First-principles data

TiNbCN in P3m1, (11-20) surface, 7.4 Å film by GGA-PBEsol -> density of states within about 0.2 eV of the Fermi level 0.615 states/eV per atom
CeOS in P3m1, no. 156, 2D sheet, 2 monolayers by PBE+D3(BJ) -> cleavage energy 0.54 J/m²